Within PBE0-D3(BJ)//ωB97X-D3(BJ), the gas-phase dissociation RuCp(SiH3)(CO) → Ru(SiH3)(CO) + Cp (remark: not checked against measurements) is found to have a ΔE_diss(0 K) of 4.16 eV. Within PBE0-D3(BJ)//ωB97X-D3(BJ), the gas-phase dissociation GaMe(NMe2)2 → Ga(NMe2)2 + CH3 (remark: not checked against measurements) is found to have a ΔE_diss(0 K) of 3.18 eV. RuH2(PF3)3 → RuH2(PF3)2 + PF3 (gas phase) was studied in B2GP-PLYP-D3(BJ)//ωB97X-D3(BJ) (remark: not checked against measurements), where its ΔE_diss(0 K) equals 2.00 eV. the gas-phase dissociation Zr(OiPr)3 → Zr(OiPr)2 + OiPr was studied in B2GP-PLYP-D3(BJ)//ωB97X-D3(BJ) (remark: not checked against measurements; a ground state's spin is unsure), where its ΔE_diss(0 K) equals 5.39 eV. Within B2GP-PLYP-D3(BJ)//ωB97X-D3(BJ), the gas-phase dissociation BMeI2 → BI2 + CH3 (remark: not checked against measurements) is found to have a ΔE_diss(0 K) of 4.29 eV. the reaction GaHFCl(g) → GaFCl(g) + H(g) was studied in CCSD(T)//ωB97X-D3(BJ) (remark: not checked against measurements), where its ΔE_diss(0 K) equals 3.39 eV. Within CCSD(T)//ωB97X-D3(BJ), the reaction Co(O)H2(g) → Co(O)H(g) + H(g) (remark: not checked against measurements; some of this molecule's thresholds have a large triples correction; spin-contaminated; a species has a lower, rearranged form; the neutral has a lower form) is found to have a ΔE_diss(0 K) of 1.59 eV. Within r²SCAN-D4//ωB97X-D3(BJ), Ga(NH2)3 → Ga(NH2)2 + NH2 (gas phase) (remark: not checked against measurements) is found to have a ΔE_diss(0 K) of 3.56 eV. Within r²SCAN-D4//ωB97X-D3(BJ), the gas-phase dissociation SnCl3(NHMe) → SnCl3 + NHMe (remark: not checked against measurements) is found to have a ΔE_diss(0 K) of 2.44 eV. Within CCSD(T)//ωB97X-D3(BJ), the gas-phase dissociation AuF2 → AuF + F (remark: not checked against measurements; includes a large, rough spin-orbit shift) is found to have a ΔE_diss(0 K) of 2.85 eV. the gas-phase dissociation Ga(OMe)3 → Ga(OMe)2 + OCH3 was studied in r²SCAN-D4//ωB97X-D3(BJ) (remark: not checked against measurements), where its ΔE_diss(0 K) equals 3.40 eV. Within r²SCAN-D4//ωB97X-D3(BJ), the reaction SnH2(g) → SnH(g) + H(g) (remark: not checked against measurements) is found to have a ΔE_diss(0 K) of 2.52 eV. Within B2GP-PLYP-D3(BJ)//ωB97X-D3(BJ), the gas-phase dissociation GeHCl → GeCl + H (remark: not checked against measurements) is found to have a ΔE_diss(0 K) of 2.70 eV. the scission of a free B2Br4 molecule yielding two separate BBr2 fragments (parent molecule: diboron tetrabromide) was studied in PBE0-D3(BJ)//ωB97X-D3(BJ) (remark: not checked against measurements), where its ΔE_diss(0 K) equals 4.21 eV. Within r²SCAN-D4//ωB97X-D3(BJ), the reaction BHCl2(g) → BCl2(g) + H(g) (remark: not checked against measurements) is found to have a ΔE_diss(0 K) of 4.21 eV. Within PBE0-D3(BJ)//ωB97X-D3(BJ), the gas-phase dissociation Ni(CO)3(CNMe) → Ni(CO)3 + CNMe (CNMe: methyl isocyanide) (remark: not checked against measurements) is found to have a ΔE_diss(0 K) of 1.27 eV. the gas-phase dissociation AlMe2(iBu) → AlMe2 + iBu was studied in r²SCAN-D4//ωB97X-D3(BJ) (remark: not checked against measurements), where its ΔE_diss(0 K) equals 3.06 eV. Within PBE0-D3(BJ)//ωB97X-D3(BJ), the gas-phase dissociation BMe3(NH3) → BMe3 + NH3 (remark: not checked against measurements) is found to have a ΔE_diss(0 K) of 0.57 eV. Within B2GP-PLYP-D3(BJ)//ωB97X-D3(BJ), Ir(CO)(PF3) → Ir(CO) + PF3 (gas phase) (remark: not checked against measurements) is found to have a ΔE_diss(0 K) of 1.93 eV. the reaction SnBr3I(g) → SnBr2I(g) + Br(g) was studied in CCSD(T)//ωB97X-D3(BJ) (remark: not checked against measurements), where its ΔE_diss(0 K) equals 2.93 eV. Within ωB97M-V//ωB97X-D3(BJ), the gas-phase dissociation HfEtCl2 → HfEtCl + Cl (remark: not checked against measurements; the spin-orbit correction may lower a closed shell slightly too much) is found to have a ΔE_diss(0 K) of 5.14 eV. the gas-phase dissociation CH3C≡CH → CH3CC + H (parent molecule: propyne) was studied in ωB97M-V//ωB97X-D3(BJ) (remark: not checked against measurements), where its ΔE_diss(0 K) equals 5.83 eV. Within r²SCAN-D4//ωB97X-D3(BJ), the gas-phase dissociation Rh(EtCp)(CO) → Rh(CO) + EtCp (remark: not checked against measurements; a ground state's spin is unsure) is found to have a ΔE_diss(0 K) of 3.06 eV. Within CCSD(T)//ωB97X-D3(BJ), the gas-phase dissociation SnMeF2 → SnMeF + F (remark: not checked against measurements) is found to have a ΔE_diss(0 K) of 3.56 eV.